Computed values

Calculations on the point defect Os_Nb in Nb4N3 (I4/mmm) (lowest-energy inequivalent site) with r2SCAN meta-GGA yield a Bader charge on Os of 0.22 e, a μ(Os) of 0 μ_B, a relaxation volume of -2.8 Å³ and a shortest Os-N interatomic distance of 2.11 angstrom.
With r2SCAN meta-GGA, we obtain for Os migration by the vacancy mechanism in HfN (Fm-3m) (on Hf's site, paired with a vacancy of Hf) a q_Bader(Os) at the transition state of -0.31 e, a magnetic moment of Os at the transition state of 0 μ_B, a relaxation volume at the saddle point of 6.9 Å³, a minimum Os-N distance at the transition state of 1.98 angstrom and a minimum Os-Hf distance at the transition state of 2.57 angstrom.